Simulation summary

* Ge–Ge bond scission in Ge(GeH3)3-GeH3 (Ge cluster model) by aqueous OH⁻ in the presence of N(CH3)4⁺, 3 further explicit waters, etchant at 1 mol/L, its parts already together, direct path with no adduct: ωB97M-V/C-PCM//B3LYP-D4 (remark: this method missed its lab check; ωB97M-V's barriers for Ge and SiGe are far above those from measured etch rates) Gibbs free energy barrier at 25 °C (largest rise from the reactants or any preceding minimum) 106.9 kJ mol⁻¹, log10 of the pseudo-first-order Eyring rate constant per bond in s⁻¹ at 25 °C and 1 mol/L preassociated etchant -5.9
* alpha-quartz SiO2 [P3221], Al on Si's site next to F on O's site, in its lowest form at each charge: HSE06 (remark: not checked against measurements) relaxation volume ΔV_rel of the +1 charge state, Fermi energy at the valence band edge 10.2 Å3, ΔV_rel (q = +1, EF = EC) 27.0 Å3
* zinc-blende Si0.5Ge0.5, Ta_Si center, an ordered alloy, charge 0, spin 1/2, about D2d symmetry, nucleus: Si with 4 Ge at 2.39 to 2.40 Å, 7.87 Å from the atom with the most spin, mean of 8 alike: r²SCAN on HSE06 geometries (remark: the isotropic part lacks core polarization) ²⁹Si a_iso -2.26 MHz, anisotropic part b of the silicon-29 hyperfine interaction (where A∥ = a + 2b) 0.11 MHz
* pristine molybdenum (110) substrate, Cl atom (in Cl3OW; bonded to W, and to 2 Mo of the surface) of reacted WOCl4 (split into Cl3OW (on Mo) and Cl (on Mo)), coverage 0.89 per nm²: r²SCAN+rVV10 (remark: other products may be lower) bond distance R(Cl–W) 2.46 angstrom, shortest adsorbate–surface Cl–Mo distance 2.58 angstrom, longest Cl–Mo(surf) bond length 2.71 angstrom, height z (z = 0 at the top heavy atom of the adsorbate-free surface) 2.2 angstrom
* O adatom on clean wz-ZnO(10-10), single-adatom limit: HSE06+D3(BJ)//r²SCAN+rVV10 (remark: not checked against measurements) adatom adsorption energy, E_ads = E(slab+atom) − E(slab) − E(atom) -1.628 eV
* amorphous In-Ga-O with In:Ga = 3:1, O atom (bonded to 3 In and 1 Ga; 2.95 Å from the defect) at interstitial H (charge +1; as a hydroxyl; nearest metals Ga at 2.2 Å, In at 2.6 Å, In at 2.6 Å, In at 2.7 Å and In at 2.7 Å): r2SCAN (remark: such values missed their lab check; a learned potential made the glass) ¹⁷O quadrupolar coupling constant C_Q 3.17 MHz, EFG asymmetry parameter η 0.14
* AlN (aluminum nitride), B_Al–B_Al pair, charge +1, C1 symmetry: RPBE at r²SCAN's lattice avg. B–N separation (3 N neighbours, B of the defect nearer to its closest N) 1.527 angstrom, average B–N bond length (3 bonds) for the defect B atom farther from its nearest N 1.628 angstrom
* the transition state of the gas-phase protolysis Ti(CH3)2Cp2 + CH3OH → Ti(CH3O)(CH3)2Cp + CpH, singlet path: ωB97X-D3(BJ) forming H–C bond length 1.39 angstrom, Mayer bond order of the incipient H···C bond 0.50